Compound & Case & Functional & Remark & Core-level N 1s binding-energy shift (relative to N bonded to H, C and Si in gaseous SiH2(NHtBu)2, after adding the adsorbate-free surface's work function) [eV] \\
\hline
adsorbate-free Ir (111) facet & N atom (in C8H20N2Si; bonded to H, C and Si) of reacted SiH2(NHtBu)2 (split into C8H20N2Si (on Ir) and 2 × H (on Ir)), coverage 0.63 per nm² & RPBE ΔSCF on r2SCAN+rVV10 geometries & not checked against measurements; other products may be lower & -0.40 \\